Calculated properties

formula & symmetry & case & theory & result & measured \\
\hline
Li2 O13 Ti6 & C2/m, no. 12 & - & HSE & total magnetic moment per atom 0.00 μB/atom & - \\
Sc6O & P-31m & (11-20) surface & GGA-PBEsol & surface energy 1.34 J m⁻² & - \\
Ag3 Cl6 Sc1 & R-3, no. 148 & - & r²SCAN & self-trapped hole level depth 1.53 eV; STH binding energy 0.611 eV & - \\
O3 W1 & P2_1/c, no. 14 & - & HSE & calculated bandgap energy 3.06 eV & O3 W1 (phase not stated): band gap = 2.7 eV (indirect, approximate) \\